Simulation summary

When Pr2Fe15Ga2C3 [R-3m] is calculated with PBE, the unit-cell edge length a is 8.798 Å and the unit cell dimension c is 12.59 Å. We ran MACE-MPA-0 (machine-learned potential) on WC-type molybdenum phosphide and found that its Hill shear modulus is 145.2 GPa, its Young's modulus (Voigt–Reuss–Hill average) is 363.4 GPa, its elastic modulus C11 is 410.4 GPa, its elastic modulus C12 is 138.9 GPa, its elastic modulus C13 is 155.1 GPa and its elastic modulus C33 is 480.1 GPa. When silica [C2/c, monoclinic] (under uniaxial strain of -2.25% in the [100] direction) is calculated with HSE06@PBE, the calculated VBM–CBM gap is 7.65 eV. As measured, unstrained SiO2 (amorphous, fused silica) has a band gap of 8.9 eV. When the lead indium oxide PbIn2O4 [Ama2, orthorhombic] ([001], [010] shear strain component = +1.5%) is calculated with HSE06@PBE, the calculated VBM–CBM gap is 3.60 eV. When the hafnium titanium nitride HfTi2N3 [P-3m1, trigonal] is calculated with SevenNet-l3i5 (machine-learned potential), the V/N is 10.3 Å3/atom. When RuNiSi2 [P21] (+2% uniaxial strain along [010]) is calculated with r2SCAN, the V/N is 12.1 Å3/atom. When AgNaClBr [R3m, rhombohedral] ((0001) in-plane biaxial strain of +3%, no out-of-plane cell relaxation) is calculated with PBE, the calculated VBM–CBM gap is 2.13 eV. When the lead niobium vanadium oxide PbNbVO6 [R3, rhombohedral] is calculated with r2SCAN, the highest spin moment of any atom is 0.000 Bohr magnetons.